a film of tetragonal SnO<sub>2</sub>(100) on orthorhombic SrSi<sub>6</sub>N<sub>8</sub>(100) was studied in r2SCAN+rVV10 with HSE06 band edges, where its valence-band offset (SnO<sub>2</sub> minus SrSi<sub>6</sub>N<sub>8</sub>) equals -1.56 eV and its conduction-band offset (SnO<sub>2</sub> minus SrSi<sub>6</sub>N<sub>8</sub>) equals -3.15 eV. a film of trigonal MgCl<sub>2</sub>(0001) on rhombohedral RbPrSe<sub>2</sub>(10-14) was studied in r2SCAN+rVV10 with HSE06 band edges (remark: 4f levels left out), where its valence-band offset (MgCl<sub>2</sub> minus RbPrSe<sub>2</sub>) equals -4.19 eV and its conduction-band offset (MgCl<sub>2</sub> minus RbPrSe<sub>2</sub>) equals 0.299 eV. Within r2SCAN+rVV10 with HSE06 band edges, Pnma BaCl2(100) on F-43m AlAs(110) is found to have a valence-band offset (BaCl<sub>2</sub> minus AlAs) of -3.92 eV and a conduction-band offset (BaCl<sub>2</sub> minus AlAs) of 0.354 eV. Within r2SCAN+rVV10 with HSE06 band edges, a film of cubic RbBr(110) on cubic CsBr(110) is found to have a valence-band offset (RbBr minus CsBr) of -0.623 eV and a conduction-band offset (RbBr minus CsBr) of -0.829 eV. a film of cubic SrF<sub>2</sub>(110) on orthorhombic BaTiO<sub>3</sub>(100), fit 2 was studied in r2SCAN+rVV10 with HSE06 band edges, where its valence-band offset (SrF<sub>2</sub> minus BaTiO<sub>3</sub>) equals -2.37 eV and its conduction-band offset (SrF<sub>2</sub> minus BaTiO<sub>3</sub>) equals 3.19 eV. Within r2SCAN+rVV10 with HSE06 band edges, a film of tetragonal GeO<sub>2</sub>(100) on cubic FeSi(100) is found to have a valence-band offset (GeO<sub>2</sub> minus FeSi) of -2.81 eV and a conduction-band offset (GeO<sub>2</sub> minus FeSi) of -0.514 eV. Within r2SCAN+rVV10 with HSE06 band edges, P63/mmc WSe2(0001) on Cm ScAl3N4(010) [wurtzite (11-20)] is found to have a valence-band offset (WSe<sub>2</sub> minus ScAl<sub>3</sub>N<sub>4</sub>) of 0.999 eV and a conduction-band offset (WSe<sub>2</sub> minus ScAl<sub>3</sub>N<sub>4</sub>) of -2.63 eV. a film of cubic NaF(100) on tetragonal ScVO<sub>4</sub>(110) was studied in r2SCAN+rVV10 with HSE06 band edges, where its valence-band offset (NaF minus ScVO<sub>4</sub>) equals -2.03 eV and its conduction-band offset (NaF minus ScVO<sub>4</sub>) equals 2.67 eV.